Computed values

* Mo2TiSi2C5 in P3m1, trigonal: vdW-DF-cx electronic density of states near the Fermi level (within about 0.2 eV) 0.368 states/eV per atom
* FeNb2 in P-3m1, trigonal, on the lattice of Nb2Ru: PBEsol electronic density of states near the Fermi level (within about 0.2 eV) 0.999 states/eV per atom, electron spin polarization in an energy window around EF 23.32 %, highest spin magnetic moment among all atomic sites 1.135 μ_B
* Ir4N in Pm-3m, cubic, on the lattice of Co4N: PBEsol electronic density of states near the Fermi level (within about 0.2 eV) 0.840 states/eV per atom
* AuNb6Ta in Pm-3, cubic: PBEsol (remark: doubtful: the average over energy may be far from the value at the Fermi level itself, and can even change the other way) electronic density of states near the Fermi level (within about 0.2 eV) 1.328 states/eV per atom
* PdRu3Y4 in P4/mmm, tetragonal: HISS electronic density of states near the Fermi level (within about 0.2 eV) 0.455 states/eV per atom
* tetragonal iron disilicide, -2.4% biaxial strain in the (001) plane, other dimensions held: LDA electronic density of states near the Fermi level (within about 0.2 eV) 0.355 states/eV per atom, mean carrier speed at the Fermi energy 2.803 10⁵ m/s, E_strain 21.77 meV/atom, direction-averaged in-plane stress σip (positive for tension) -12.65 GPa
* Cu2MgCa3 in P4/mmm, tetragonal, -1% biaxial strain in the (100) plane: PBEsol electronic density of states near the Fermi level (within about 0.2 eV) 0.820 states/eV per atom, E_strain 0.853 meV/atom, direction-averaged in-plane stress σip (positive for tension) -0.609 GPa
* CoRu3Ni4 in P4/mmm, on the lattice of CoPt3Ni4: WC electronic density of states near the Fermi level (within about 0.2 eV) 1.563 states/eV per atom, electron spin polarization in an energy window around EF -27.31 %, highest spin magnetic moment among all atomic sites 1.886 μ_B
* AgCu4Au in F-43m, cubic: LDA electronic density of states near the Fermi level (within about 0.2 eV) 0.327 states/eV per atom
* gray tin (elemental tin), +2% biaxial strain in the (111) plane, other dimensions held: optB88-vdW electronic density of states near the Fermi level (within about 0.2 eV) 0.119 states/eV per atom, E_strain 7.659 meV/atom, direction-averaged in-plane stress σip (positive for tension) 1.627 GPa
* Zn2Au2CaBa in P-3m1, trigonal: optB88-vdW electronic density of states near the Fermi level (within about 0.2 eV) 0.590 states/eV per atom
* NiPtY in Imma, orthorhombic: PBEsol (remark: doubtful: the average over energy may be far from the value at the Fermi level itself, and can even change the other way) electronic density of states near the Fermi level (within about 0.2 eV) 0.538 states/eV per atom
* Ni4Pd3Co in P4/mmm, tetragonal: WC electronic density of states near the Fermi level (within about 0.2 eV) 1.398 states/eV per atom, electron spin polarization in an energy window around EF -72.84 %, highest spin magnetic moment among all atomic sites 1.878 μ_B
* IrY2Si in Amm2, orthorhombic, -2% uniaxial strain along [001]: HSE06 electronic density of states near the Fermi level (within about 0.2 eV) 0.497 states/eV per atom, mean carrier speed at the Fermi energy 3.866 10⁵ m/s, E_strain 2.338 meV/atom, applied uniaxial stress (σ > 0 for tension) -1.634 GPa
* Nb2WRuC4 in P3m1: r2SCAN-L electronic density of states near the Fermi level (within about 0.2 eV) 0.443 states/eV per atom
* YPrO2 in R-3m, rhombohedral: LDA electronic density of states near the Fermi level (within about 0.2 eV) 2.451 states/eV per atom, mean carrier speed at the Fermi energy 0.528 10⁵ m/s, electron spin polarization in an energy window around EF 92.48 %, highest spin magnetic moment among all atomic sites 1.929 μ_B